* YSc3GeBiTe2 [No. 6]: PET-MAD-S 1.6 (machine-learned potential) isotropic aggregate V_S 2.559 km s⁻¹, Θ_D (elastic) 284.4 K
* ordered CuInTe0.75Se0.25S [No. 1]: PET-OMat-S+D3(BJ) (machine-learned potential) isotropic aggregate V_S 1.919 km s⁻¹, Θ_D (elastic) 221.4 K